Simulation summary

| compound | space group | theory | free-carrier plasma frequency [eV] | vF,rms [×10⁵ m/s] | product of electrical resistivity ρ and carrier mean free path λ [×10⁻¹⁶ Ω m²] | ħω_p,min [eV] | largest principal value of ωp [eV] | ρλ product along the best axis [×10⁻¹⁶ Ω m²] |
|---|---|---|---|---|---|---|---|---|
| ScHfGe (scandium hafnium germanide) | P4/nmm | DFT (r2SCAN) | 3.08 | 3.69 | 20.4 | 1.72 | 3.57 | 15.5 |
| SrMgAu4Zn2 | R-3m | DFT (r2SCAN) | 5.92 | 9.08 | 13.6 | 3.62 | 6.78 | 10.6 |